Computed values

When F on O's site next to Ge on Y's site in cubic Y2O3 (space group Ia-3) (charge -1, spin 1/2, on the Y site with 6 O at a mean 2.28 Å, about C1 symmetry, nucleus: Y with 1 F at 2.22 Å and 5 O at 2.23 to 2.34 Å, 3.48 Å from the atom with the most spin) is calculated with HSE06 (remark: the isotropic part lacks core polarization), the ⁸⁹Y isotropic hyperfine coupling constant is -10.6 MHz and the anisotropic ⁸⁹Y hyperfine parameter b (A∥ = a + 2b) is -1.70 MHz.